Q: What does harmonic transition-state theory on rev-vdW-DF2 give for H₂O* → OH* + H* on Ru(0001) precovered with 2.9 tmm nm⁻² (1.02 nm² cell, tmm: trimethylenemethane) (remark: this method missed its lab check on clean surfaces' barriers)?
A: The log10(kf/s⁻¹) at 200 °C is 5.7, the log10(kf/s⁻¹) at 300 °C is 6.4, the log10(kf/s⁻¹) at 400 °C is 6.9, the log10 of the reverse rate constant in s⁻¹ at 300 °C, per site at unit coverages is 4.2 and the log10 of the probability of reaction per impinging gas molecule at 300 °C, provided the layer does not block it is -5.5.

Q: What does harmonic transition-state theory on RPBE//rev-vdW-DF2 give for the reaction Al(N(CH3)2)3* + Ni(tmeda)Cl2* → Al(N(CH3)2)3Cl* + Ni(tmeda)Cl* on Al-terminated Ni2Al3(10-11) (tmeda: tetramethylethylenediamine) (remark: only an estimate, as no saddle converged)?
A: The log10 of the forward rate constant in s⁻¹ at 200 °C, per site at unit coverages is -41.9, the log10 of the forward rate constant in s⁻¹ at 300 °C, per site at unit coverages is -32.6, the log10 of the forward rate constant in s⁻¹ at 400 °C, per site at unit coverages is -26.1 and the log10 of the reverse rate constant in s⁻¹ at 300 °C, per site at unit coverages is -29.6.